| compound | case | method | remark | ¹¹⁵In C_Q [MHz] |
|---|---|---|---|---|
| amorphous InGaZnO4 with a low mass density of 5.53 g cm⁻³ | In atom (bonded to 5 O at 2.11 to 2.17 Å), no defects, quench #4 | HSE06 on r²SCAN geometries | such values missed their lab check, which had only other elements; a learned potential made the glass | 191 |